Calculated properties

| Compound | Space group | Functional | Lattice constant a [Å] | Cell length c [Å] |
|---|---|---|---|---|
| Ba2ZrTiO6 | #99 | GGA-PBEsol | 5.747 | 4.180 |